Crystal & Space group & Method & Result \\
\hline
Sn$_2$H$_3$CPO$_3$Cl$_2$ & P$\bar{1}$ & r²SCAN + spin-orbit coupling & energy separation of the spin-split valence bands 0.00 meV; spin-splitting parameter α of the valence band 0.00 eV Å; SOC-induced conduction-band spin splitting 0.00 meV; spin-splitting coefficient α$_{CB}$ 0.00 eV Å \\
CeLi$_2$Rb$_2$Se$_4$ & C2/m & r²SCAN + spin-orbit coupling & energy separation of the spin-split valence bands 0.00 meV; spin-splitting parameter α of the valence band 0.00 eV Å; SOC-induced conduction-band spin splitting 0.00 meV; spin-splitting coefficient α$_{CB}$ 0.00 eV Å \\
RhPTe & P213 & r²SCAN + spin-orbit coupling & energy separation of the spin-split valence bands 100 meV; SOC-induced conduction-band spin splitting 56 meV \\
Mg$_2$BO$_3$F & R$\bar{3}$c & r²SCAN + spin-orbit coupling & energy separation of the spin-split valence bands 0.00 meV; spin-splitting parameter α of the valence band 0.00 eV Å; SOC-induced conduction-band spin splitting 0.00 meV; spin-splitting coefficient α$_{CB}$ 0.00 eV Å \\
YRb$_2$IO$_6$ & R$\bar{3}$m & r²SCAN + spin-orbit coupling & energy separation of the spin-split valence bands 0.00 meV; spin-splitting parameter α of the valence band 0.00 eV Å; SOC-induced conduction-band spin splitting 0.00 meV; spin-splitting coefficient α$_{CB}$ 0.00 eV Å \\
C$_{14}$H$_{24}$Br$_3$CoN$_4$ & P$\bar{1}$ & r²SCAN + spin-orbit coupling & energy separation of the spin-split valence bands 0.00 meV; spin-splitting parameter α of the valence band 0.00 eV Å; SOC-induced conduction-band spin splitting 0.00 meV; spin-splitting coefficient α$_{CB}$ 0.00 eV Å \\
NaCdZr2F11 & C2/m & r²SCAN + spin-orbit coupling & energy separation of the spin-split valence bands 0.00 meV; spin-splitting parameter α of the valence band 0.00 eV Å; SOC-induced conduction-band spin splitting 0.00 meV; spin-splitting coefficient α$_{CB}$ 0.00 eV Å \\
BiTlBr$_4$ & C2/c & r²SCAN + spin-orbit coupling & energy separation of the spin-split valence bands 0.00 meV; spin-splitting parameter α of the valence band 0.00 eV Å; SOC-induced conduction-band spin splitting 0.00 meV; spin-splitting coefficient α$_{CB}$ 0.00 eV Å \\